{"compound": "chalcopyrite ZnSiSb2", "method": "r2SCAN+D4", "E_f [eV atom⁻¹]": 0.0}
{"compound": "Zr5AlSb3", "space_group": "P63/mcm", "system": "Si_Al center, 1 in 4", "method": "HSE06", "density of states within about 0.4 eV of the Fermi energy [states/eV per atom]": 0.355}
{"compound": "NiAu4Sn10", "space_group": "R-3m", "system": "(0001) slab, 19.9 Å film", "method": "WC", "work function φ [eV]": 4.0}
{"compound": "HfNi2Si2", "space_group": "I4/mmm", "system": "Pd substituting for Si, 10% Pd", "method": "PBEsol", "density of states within about 0.4 eV of the Fermi energy [states/eV per atom]": 0.612}
{"compound": "Al2GaPAs2", "space_group": "Imm2", "system": "(010) surface, 17.8 Å film", "method": "r2SCAN", "surface energy [J m⁻²]": 0.9}
{"compound": "Ba8Pt3S", "space_group": "R-3m", "method": "HSEsol", "elastic tensor component C33 [GPa]": 21.11, "elastic tensor component C44 [GPa]": 3.51, "VRH Poisson's ratio": 0.317}
{"compound": "Ra2FeTaO6", "space_group": "Fm-3m", "system": "Cl_O center, 1 in 24", "method": "AM05+U", "remark": "not the ground state", "total spin moment ms of the cell [μB]": 19, "maximum spin magnetic moment on a single atom [μB]": 4.144}
{"compound": "AcZn2VN4", "space_group": "I-42m", "method": "PBEsol", "remark": "without LO-TO splitting", "highest phonon wavenumber at q = 0 (without LO–TO splitting) [cm^-1]": 778}